First-principles data

Task: estimate the r2SCAN+rVV10 result for orthorhombic K2CoS2 (#72).
Answer: E_f -1.06 eV per atom

Q: What does r2SCAN+U+rVV10 give for rhombohedral CsCeCo2Br8 (#148)?
A: The E_f is -1.37 eV per atom.

Q: What does r2SCAN+rVV10 give for rhombohedral TaNTe (#166)?
A: The E_f is -0.91 eV per atom.

Task: estimate the r2SCAN+U result for tetragonal VO(H2PO4)2 (#130).
Answer: E_f -1.97 eV per atom

Q: What does DFT-r2SCAN give for Sr2Pt2In (C2/c)?
A: The E_f is -0.92 eV per atom.

Task: estimate the DFT-r2SCAN result for Ni4AuN (C2/c).
Answer: E_f 0.05 eV per atom

Q: What does r2SCAN+rVV10 give for orthorhombic Ba2SnSbS5 (#36)?
A: The E_f is -1.34 eV per atom.

Q: What does r2SCAN+rVV10 give for monoclinic Na3PaPu2Te6 (#12)?
A: The E_f is -1.29 eV per atom.

Q: What does r2SCAN+rVV10 give for tetragonal Ca2SbAs2 (#127)?
A: The E_f is -0.93 eV per atom.

Task: estimate the DFT-r2SCAN result for orthorhombic Ca3Fe2N4 (#44).
Answer: E_f -0.72 eV per atom

Task: estimate the r2SCAN+rVV10 result for rhombohedral Tl4SmY3S8 (#166).
Answer: E_f -1.73 eV per atom

Q: What does DFT-r2SCAN give for monoclinic Y2FeGe2 (#12)?
A: The E_f is -0.72 eV per atom.